First-principles data

## TiV3C2AsP (space group Cm)
PBEsol results
mixing enthalpy with respect to P3m1 TiV$_3$C$_2$P$_2$ and P3m1 TiV$_3$C$_2$As$_2$: 6.815 meV/atom